Simulation summary

[r2SCAN] GaAs (F-43m, cubic), in compression along [110], other stresses relaxed: d(Ga–As) of the most stretched bond at compressive strain ε_c = 0% = 2.455 Å, d(Ga–As) of the most stretched bond at compressive strain ε_c = 0.8% = 2.455 Å, d(Ga–As) of the most stretched bond at compressive strain ε_c = 2% = 2.453 Å, d(Ga–As) of the most stretched bond at compressive strain ε_c = 4% = 2.452 Å, d(Ga–As) of the most stretched bond at compressive strain ε_c = 6% = 2.448 Å, d(Ga–As) of the most stretched bond at compressive strain ε_c = 8% = 2.445 Å